DFT results

HSE06 run on SiO2 on the polar faces of 4H-SiC, C atom (bonded to 1 C at 1.51 Å and 3 Si at 1.94 to 1.98 Å; 1.6 Å from the defect's centre; 6.3 Å into the 4H-SiC from the interface at the Si face (0001) of 4H-SiC) at a Si vacancy (charge +2; 5.8 Å into the 4H-SiC from the interface at the Si face (0001) of 4H-SiC) in a stack (remark: one small model of the interface; atoms move off their sites) finished: ground-state intrinsic atomic orbital charge q_IAO of C = -0.72 e